clean Cu(111) surface, intact adsorbed Si(nPr)Cl3, adsorption density 1.14 nm⁻² by r²SCAN on r²SCAN+rVV10 geometries (remark: at best metastable, as a reacted form is lower) => work function (WF) of the surface with the adsorbed species 4.38 eV